YBi3O6 in R-3 | derived from HSE06, and from the study of self-trapping (r2SCAN+rVV10, with the carrier's self-interaction removed), with any spin-orbit correction | calculated electron polaron level relative to the valence band maximum, with any spin-orbit correction to Eg 1.06 eV
Cu2MgSnTe4 in I-42m | r2SCAN | calculated band gap Eg 0.36 eV
LiRu3Al4 in Pmmm | r2SCAN | modulus of rigidity (G) 98 GPa | E-modulus 246 GPa
Mg3Rh3Ga (001) in I4mm | LDA | E_surf 0.58 J/m²
Cu2HgS3 in Imm2, (011) surface | BEEF-vdW, on RPBE's structures | BEEF-vdW hydrogen adsorption energy E_ads -0.19 eV
Hf4NbN5 (20-21) in P-6m2 | r2SCAN | E_surf 2.16 J/m²
Ti4TaN4 (001) in I4/m | r2SCAN | r2SCAN-calculated energy of nondissociative adsorption of H2O -0.62 eV
BaZrO3 (barium zirconate) in I4/mcm | r2SCAN+rVV10 | elongation of the Wulff polyhedron 1 | flatness of the Wulff construction 1 | fractional area of the dominant set of symmetry-equivalent faces on the Wulff polyhedron 25 % | ⟨γ⟩_Wulff 1.47 J/m² | nanoparticle formation energy (size 5 nm) -3.495 eV/atom | sphericity of the Wulff shape 0.95
SrMg4Sn2 in P42/mnm | r2SCAN | net magnetization 0.00 μB per atom
ZrSb in P213, (110) surface | r2SCAN | E_vac − EF 4.49 eV
Ca2FeSbO6 in P21/c | r2SCAN+U | density ρ 5.03 g/cm^3 | energy relative to competing phases -19 meV per atom
tetragonal indium monotelluride (100) in I4/mcm | RPBE | E_surf 0.03 J/m²
Ga2Te5 in I4/m | G0W0@r2SCAN (with r2SCAN's spin-orbit coupling added) | calculated G0W0+SOC direct band gap 1.60 eV | smallest vertical gap minus band gap by single-shot GW including spin-orbit effects 0.03 eV
NbIn31Sn16S16 in P2 | r2SCAN+rVV10 | density ρ 5.18 g/cm^3 | energy relative to competing phases 123 meV per atom | atomisation energy per atom 3.29 eV/atom | DOS at EF 0.01 per eV per atom
Ti3Te2 in I4/mmm | r2SCAN | compression modulus 39 GPa
LaCuTeS in P2_1/c | an optimally tuned hybrid (PBE-based, with a spin-orbit correction) | min. direct gap minus Eg (optimally tuned hybrid DFT) 0.00 eV